Calculated properties

Formula & Symmetry & System & Functional & Remark & Result & lab value \\
\hline
Ba3HfTiSnO9 & P3m1 & - & SevenNet-l3i5 (machine-learned potential) & - & formation energy from the elements -2.89 eV/atom & - \\
V2Ni & Fmmm & +1% biaxial strain in the (010) plane & r²SCAN & - & unit cell dimension b 3.794 Å; c-axis length 11.82 Å; ρ$_{calc}$ 7.270 g/cm³; average distance from each atom to its closest neighbor 2.505 Å; shortest center-to-vertex distance in the V coordination polyhedron 2.505 Å; largest V–ligand distance in the first coordination shell 2.831 Å & - \\
La$_{4}$Rh$_{4}$AgAu & C2/m, no. 12 & - & PBEsol & - & avg. distance from Au to its 2 NNs 2.709 Å; avg. distance from Ag to its 2 NNs 2.714 Å & - \\
SrRhAl4Si2 & P4/mmm & - & HSE06 & - & volume per atom 18.3 Å^3/atom & - \\
Ga4PAsSb2 & P-4m2 & - & LDA & - & bulk modulus K 65 GPa & - \\
Y$_{4}$AsBiSb$_{2}$ & Cmmm, no. 65 & -3.6% (001) biaxial strain & PBEsol & - & volume per atom 26.5 Å^3/atom & - \\
HgMoO$_{4}$ (mercury(II) molybdate) & C2/c, no. 15 & +2.4% axial strain along [100] at fixed cross-section & HSE06+BSE & - & binding energy E$_{b}$ of the lowest-energy direct exciton 0.616 eV; refractive index at λ = 589 nm from the Bethe–Salpeter equation 2.410 & - \\
VWMoRu & F-43m & - & LDA & - & formation energy from the elements -0.06 eV/atom & - \\
CaPtN & P4$_{2}$/mmc, no. 131 & ε$_{biax}$ = +4.5% in the (110) plane, all other strains zero & r²SCAN & without LO-TO splitting & highest-frequency Γ mode without LO–TO splitting 760 cm^-1 & - \\
Ga$_{2}$AlNP$_{2}$ & Imm2, no. 44 & - & AK13 & doubtful & mean high-frequency relative permittivity 7.645; directionally averaged long-wavelength refractive index 2.765 & - \\
NbMo5PtIr & Pmm2 & - & PBEsol & - & lowest zone-centre optic mode frequency (negative when imaginary) 74.94 cm^-1 & - \\
BaLaCuS$_{4}$ & I4mm, no. 107 & - & MACE-MPA-0 (machine-learned potential) & without LO-TO splitting & highest-frequency Γ mode without LO–TO splitting 302 cm^-1 & - \\
Sn$_{4}$Ge$_{7}$Pb & P3m1, no. 156 & - & SOGGA & - & density of states N(E) averaged over approximately E$_{F}$ ± 0.4 eV 0.177 states/eV per atom & - \\
ZnAlSbTe & R3m & -1% uniaxial strain along [1-100] & r²SCAN & - & lowest zone-centre optic mode frequency (negative when imaginary) 47.93 cm^-1; mean high-frequency relative permittivity 9.047; directionally averaged long-wavelength refractive index 3.008 & - \\
CsK$_{2}$Br$_{3}$ & Immm, no. 71 & - & rSCAN & - & computed minimum vertical band gap 4.714 eV & - \\
TaIr & P4/mmm, no. 123 & - & PBEsol & - & (ρλ)_avg over directions 6.228 10⁻¹⁶ Ω m²; in-plane ρλ product 6.072 10⁻¹⁶ Ω m²; ρ × λ parallel to the c axis 6.564 10⁻¹⁶ Ω m²; Poisson's ratio (Voigt–Reuss–Hill average) 0.322; polycrystalline longitudinal sound velocity 4.815 km/s; transverse elastic wave velocity in the polycrystal 2.466 km/s & - \\
ordered Mg$_{0.5}$Zn$_{0.5}$S$_{0.25}$Te$_{0.75}$ & Pmm2, no. 25 & under uniaxial strain of +2% in the [100] direction & r²SCAN & - & lowest zone-centre optic mode frequency (negative when imaginary) 50.01 cm^-1; mean high-frequency relative permittivity 5.981; directionally averaged long-wavelength refractive index 2.446 & - \\
LaK$_2$RbCl$_6$ & R3 & under uniaxial strain of +4.5% in the [0001] direction, other dimensions fixed & PBEsol & without LO-TO splitting & highest-frequency Γ mode without LO–TO splitting 238 cm^-1 & - \\
ordered In$_{2}$Si$_{1.5}$Ge$_{0.5}$O$_{7}$ & Pm, no. 6 & - & PBEsol & - & lowest zone-centre optic mode frequency (negative when imaginary) 57.27 cm^-1; mean high-frequency relative permittivity 3.814; directionally averaged long-wavelength refractive index 1.953 & - \\
ordered Ga$_{0.75}$Al$_{0.25}$N & P$\bar{4}$3m, no. 215 & +1.6% axial strain along [001] at fixed cross-section & r²SCAN & - & computed electronic band gap 2.65 eV & Ga0.75Al0.25N (alloy, amorphous): optical gap = 4.1 eV (film, from transmission cutoff near 300 nm, UV-visible transmission) \\
Nb$_{3}$Ru & Pm$\bar{3}$n, no. 223 & - & AM05 & - & density of states N(E) averaged over approximately E$_{F}$ ± 0.2 eV 0.721 states/eV per atom & - \\
Li$_{3}$MoO$_{3}$F$_{3}$ & R3, no. 146 & P = 1.5 GPa & DD-r²SCANH & - & computed minimum vertical band gap 7.669 eV & - \\
SrCuGe$_{3}$ & I4mm, no. 107 & - & MACE-MPA-0 (machine-learned potential) & - & bulk modulus K 53 GPa & - \\
Rb2PdH2 & I4/mmm & - & HSE06 & - & ρ$_{calc}$ 3.819 g/cm³; average distance from each atom to its closest neighbor 2.213 Å; cell parameter a 4.344 Å; c-axis length 12.88 Å; average Rb-site bond length (5 nearest neighbors) 3.054 Å & - \\
LaGaOSe2 & Pbcm & - & r²SCAN & - & formation energy from the elements -2.03 eV/atom & - \\
La$_{2}$NiP$_{2}$ & I4/mmm, no. 139 & - & r²SCAN & - & volume per atom 24.9 Å^3/atom & - \\
Mg$_{2}$Pd$_{2}$Al & Immm, no. 71 & under uniaxial strain of +1.5% in the [001] direction & PET-OMAD-S (machine-learned potential) & - & lowest zone-centre optic mode frequency (negative when imaginary) 70.26 cm^-1 & - \\
ordered Mg$_{0.125}$Cd$_{0.5}$Hg$_{0.375}$Se & P3m1, no. 156 & - & LDA & doubtful: it includes the strain energy of another functional's geometry & formation energy from the elements -0.48 eV/atom & - \\
ordered Hg$_{0.8}$Mg$_{0.2}$Se$_{0.8}$Te$_{0.2}$ & Imm2, no. 44 & - & MACE-MPA-0 (machine-learned potential) & - & lowest zone-centre optic mode frequency (negative when imaginary) 17.62 cm^-1 & - \\
CsYIn$_{2}$I$_{4}$Br$_{2}$ & P1, no. 1 & under uniaxial strain of +2% in the [001] direction & PBEsol & - & computed minimum vertical band gap 2.330 eV & - \\
NaCuC2 & P4/mmm & +2% biaxial strain in the (110) plane, other dimensions held & vdW-DF-cx & - & strain-induced change in total energy 9.456 meV atom⁻¹; average of the two in-plane principal stresses (tension taken as positive) 4.285 GPa & - \\
Ir$_{4}$SbAs$_{3}$Te$_{4}$ & Cm, no. 8 & - & PBEsol & - & formation energy from the elements -0.39 eV/atom & - \\